Simulation summary

According to PBEsol, In2Ga2Al3N7 in R3m has an incompressibility of 173 GPa.